Simulation summary

MoN [P6₃/mmc], neutral V_Mo defect (site 1 of 2), 32-atom cell
functional: PBE
mean outward shift of the defect site's first shell of neighbours: 0.037 Å
largest shift of a host atom: 0.180 Å

AlIn₂P₂Sb [Imm2], neutral In_Al defect, 30-atom cell
functional: r²SCAN
mean outward shift of the defect site's first shell of neighbours: 0.147 Å
largest shift of a host atom: 0.156 Å

FeSiAs [F-43m], neutral As_Si defect, 24-atom cell
functional: PBEsol
mean outward shift of the defect site's first shell of neighbours: 0.009 Å
largest shift of a host atom: 0.051 Å

Al₆GaScN₈ [C2/m], neutral V_N defect (next to 4 Al, 1 Ga and 1 Sc), 48-atom cell
functional: PBEsol
mean outward shift of the defect site's first shell of neighbours: -0.007 Å
largest shift of a host atom: 0.222 Å

SnCs₂BrI₅ [I4mm], neutral V_Cs defect, 36-atom cell
functional: r²SCAN
mean outward shift of the defect site's first shell of neighbours: 0.056 Å
largest shift of a host atom: 0.221 Å

ordered CsCl₀.₅Br₀.₅ [P4/mmm], neutral V_Cl defect, under +1.2% of biaxial strain in the (001) plane, 32-atom cell
functional: PBEsol
mean outward shift of the defect site's first shell of neighbours: 0.042 Å
largest shift of a host atom: 0.043 Å

Si7Ge [P-43m], neutral Ge vacancy, 32-atom cell
functional: PBE
mean outward shift of the defect site's first shell of neighbours: -0.131 Å
largest shift of a host atom: 0.131 Å

NiCoFe [P3m1], neutral Ni_Fe defect, 27-atom cell
functional: PBE
mean outward shift of the defect site's first shell of neighbours: -0.009 Å
largest shift of a host atom: 0.017 Å

ordered Zr₀.₇₅Hf₀.₂₅O₂ [Pmm2], neutral V_Zr defect (site 1 of 2), 24-atom cell
functional: r²SCAN
mean outward shift of the defect site's first shell of neighbours: 0.212 Å
largest shift of a host atom: 0.277 Å

Nb₃TiHf₂N₆ [P3m1], neutral V_N defect (site 3 of 6), 48-atom cell
functional: r²SCAN
mean outward shift of the defect site's first shell of neighbours: -0.003 Å
largest shift of a host atom: 0.061 Å

Sb₂SSeI₂ [Pmn2₁], neutral V_I defect (site 1 of 2), 24-atom cell
functional: PBE+D3(BJ)
mean outward shift of the defect site's first shell of neighbours: -0.177 Å
largest shift of a host atom: 0.241 Å

In5P2As2Sb [Cm], neutral In-on-As antisite (site 1 of 2), 30-atom cell
functional: LDA
mean outward shift of the defect site's first shell of neighbours: 0.081 Å
largest shift of a host atom: 0.126 Å

In2AlN3 [P3m1], neutral N vacancy (next to 3 Al and 1 In), 24-atom cell
functional: r²SCAN
mean outward shift of the defect site's first shell of neighbours: 0.043 Å
largest shift of a host atom: 0.326 Å

Mg2GaAl3O8 [Cm], neutral O vacancy (site 2 of 8), 28-atom cell
functional: PBEsol
mean outward shift of the defect site's first shell of neighbours: -0.088 Å
largest shift of a host atom: 0.945 Å

HfSiC₂ [P3m1], neutral V_Si defect (site 1 of 3), 36-atom cell
functional: r²SCAN
mean outward shift of the defect site's first shell of neighbours: 0.378 Å
largest shift of a host atom: 0.457 Å

SnSiO4 [Cmmm], neutral Si vacancy, under +1.5% of biaxial strain in the (001) plane ({001} on the underlying tetragonal axes), 24-atom cell
functional: PBEsol
mean outward shift of the defect site's first shell of neighbours: 0.217 Å
largest shift of a host atom: 0.366 Å